DFT results

[PBEsol ΔSCF on r2SCAN geometries] 4H-SiC (space group P63mc), Rh on Si's site, 4H polytype, charge +1, on the Si site with 4 C at 1.89 to 1.90 Å, atom: C with 3 Si at 1.90 Å and 1 Rh at 1.97 Å, 2.0 Å from the defect (remark: such values missed their lab check): core-level C 1s binding-energy shift (relative to the same site in the perfect crystal) = 0.89 eV, core-level C 1s binding-energy shift (relative to the mean over C's sites in the perfect crystal) = 0.91 eV
[r2SCAN ΔSCF on r2SCAN+rVV10 geometries] Ru(0001) with one fcc-bound H atom per top-layer Ru atom, C atom (bonded to 3 H and Al; one of 2 alike) of intact adsorbed AlHMe2, adsorbate coverage of 0.99 per nm² (remark: not checked against measurements; a bond of the surface opens): core-level C 1s binding-energy shift (relative to C bonded to 3 H and Al in gaseous AlHMe2, after adding the adsorbate-free surface's work function) = -1.87 eV, initial-state part of the C 1s shift (relative to C bonded to 3 H and Al in gaseous AlHMe2, after adding the adsorbate-free surface's work function) = 0.13 eV, final-state (screening) part of the C 1s shift (relative to C bonded to 3 H and Al in gaseous AlHMe2, after adding the adsorbate-free surface's work function) = -2.00 eV
[HSE06 ΔSCF on r2SCAN+rVV10 geometries] hydroxylated α-cristobalite SiO2(101) (single silanols, 4.9 OH/nm²), C atom (in a molecule with no bond to the surface; bonded to 3 H and C) of intact adsorbed HNEtMe, adsorbate coverage of 0.61 per nm² (remark: not checked against measurements; at best metastable, as a reacted form is lower): core-level C 1s binding-energy shift (relative to C bonded to 3 H and C in gaseous HNEtMe) = -0.24 eV
[HSE06 ΔSCF on r2SCAN+rVV10 geometries] hydroxylated monoclinic HfO2(-111), with 2.3 terminal OH, 2.3 bridging OH and 2.3 H2O per nm², C atom (in C12H33HfN4; bonded to 3 H and C; one of 4 alike) of reacted Hf(NEtMe)4 (turned into C12H33HfN4 (with H from the slab, on Hf and O)), coverage 0.76 per nm² (remark: not checked against measurements; other products may be lower): core-level C 1s binding-energy shift (relative to C bonded to 3 H and C in gaseous Hf(NEtMe)4) = -0.35 eV